Calculated properties

monoclinic ordered Hf₀.₅Zr₀.₅Cl₄ (space group P2, no. 3); DFT-LDA (remark: doubtful: it includes the strain energy of another functional's geometry); formation energy per atom -2.02 eV atom⁻¹
tetragonal Zn₄ZrP₂As₂ (space group P4/mmm, no. 123); DFT-LDA; formation energy per atom -0.28 eV atom⁻¹
tetragonal NaAgSc₂Te₄ (space group P4/mmm, no. 123); GGA-PBEsol; formation energy per atom -0.82 eV atom⁻¹
rhombohedral ordered AlP₀.₅As₀.₅ (space group R3m, no. 160); PBE+D3(BJ) (remark: doubtful: it includes the strain energy of another functional's geometry); formation energy per atom -0.50 eV atom⁻¹
monoclinic YNbSe₄ (space group P2/m, no. 10); vdW-DF (remark: doubtful: it includes the strain energy of another functional's geometry); formation energy per atom -1.14 eV atom⁻¹
rhombohedral ordered PbSe₀.₅Te₀.₅ (space group R3̄m, no. 166); DFT-LDA; formation energy per atom -0.44 eV atom⁻¹
trigonal ordered Mg₀.₅Zn₀.₅O (space group P3m1, no. 156); optB86b-vdW (remark: doubtful: it includes the strain energy of another functional's geometry); formation energy per atom -2.23 eV atom⁻¹
orthorhombic AlTaO₄ (space group Pbcn, no. 60); r²SCAN; formation energy per atom -3.21 eV atom⁻¹
Ta3NbP4 (space group C2); DFT-LDA (remark: doubtful: it includes the strain energy of another functional's geometry); formation energy per atom -1.06 eV atom⁻¹
orthorhombic Cs₂Pt₃Se₄ (space group Fmmm, no. 69); MACE-MPA-0 (machine-learned potential); formation energy per atom -0.74 eV atom⁻¹
trigonal NaLiAl₂S₄ (space group P3m1, no. 156); GGA-PBEsol (remark: doubtful: it includes the strain energy of another functional's geometry); formation energy per atom -1.04 eV atom⁻¹
tetragonal YNi₂B₂C (space group I4/mmm, no. 139); RPBE (remark: doubtful: it includes the strain energy of another functional's geometry); formation energy per atom -0.51 eV atom⁻¹
ordered PbSe₀.₆₂₅S₀.₃₇₅, 2D form; GGA-PBE; formation energy per atom -0.33 eV atom⁻¹
α-quartz GeO₂ (space group P3₂21, no. 154); WC (remark: doubtful: it includes the strain energy of another functional's geometry); formation energy per atom -1.60 eV atom⁻¹; vs experimental value: formation enthalpy = -131.7 kcal/mol (quartz type)
trigonal Al₅GaAs₆ (space group P31m, no. 157); GGA-PBE; formation energy per atom -0.46 eV atom⁻¹
In8Ga4PNSb10 (space group P3m1); PET-OMat-S (machine-learned potential); formation energy per atom -0.03 eV atom⁻¹